Simulation summary

[DFT (PBEsol)] AlN (space group P63mc), wurtzite structure, under a constant hydrostatic pressure of 4 GPa, in shear on (0001) along [1-100], other stresses relaxed, stress and strain counted from the hydrostatic state (remark: not checked against measurements): ideal shear strength (first maximum of the true stress) = 18.2 GPa, engineering shear strain at peak shear stress = 28 %